We ran DFT-r2SCAN on the neutral Bi vacancy in lanthanum bismuth oxide (LaBiO<sub>4</sub>) [P2<sub>1</sub>/c, monoclinic] (Bi-rich limit) and found that its energy of formation is 7.2 eV.

We ran DFT-r2SCAN on a neutral Sc vacancy in scheelite-type ScVO4 [I41/a] (Sc-rich) and found that its energy of formation is 13.9 eV.

We ran DFT-r2SCAN on the neutral O vacancy in wolframite-type TaScO<sub>4</sub> (Wyckoff site 4g, x = 0.28, y = 0.39, z = 0.06, oxygen-rich environment) and found that its energy of formation is 6.6 eV.

We ran DFT-r2SCAN on the neutral In vacancy in VInO<sub>4</sub>-V (In-rich limit) and found that its energy of formation is 7.3 eV.

We ran DFT-r2SCAN on the neutral Si vacancy in wadeite-type SnRb<sub>2</sub>Si<sub>3</sub>O<sub>9</sub> (Si-rich limit) and found that its energy of formation is 13.2 eV.

When the neutral Ni vacancy in δ-Al<sub>3</sub>Ni<sub>2</sub> (Ni-rich limit) is calculated with DFT-r2SCAN, the energy of formation is 2.1 eV.

When the neutral point defect V_Cu in CuB₂S₄O₁₆ [P1̄] (Cu-rich) is calculated with DFT-r2SCAN, the energy of formation is 5.0 eV.

We ran DFT-r2SCAN on the neutral Ti vacancy in Ti<sub>6</sub>PdAl<sub>3</sub> intermetallic [P2<sub>1</sub>/m, monoclinic] (2e (0.6, 0.25, 0.23), Ti-rich environment) and found that its energy of formation is 1.9 eV.